Computed values

Compound & System & Theory & Remark & Result \\
\hline
a 2-atom Pd cluster on Rh(111) & lowest flat-lying form & DFT-PBEsol & - & shortest Pd-Pd distance within the cluster 2.68 Å; shortest distance to a surface Rh atom 2.55 Å; net Bader charge on the cluster -0.08 e; net Hirshfeld spin moment on the cluster 0.0 μB; adhesion energy against the free cluster frozen in this shape (positive if bound) 6.43 eV \\
cluster of 5 Pd atoms on Ti(0001) & minimum-energy surface-parallel geometry & DFT-PBEsol & the program warned about an electronic state; the slab's magnetism may be an artefact & shortest Pd-Pd distance within the cluster 2.74 Å; shortest distance to a surface Ti atom 2.41 Å; net Hirshfeld spin moment on the cluster 0.0 μB; adhesion energy against the free cluster frozen in this shape (positive if bound) 21.50 eV \\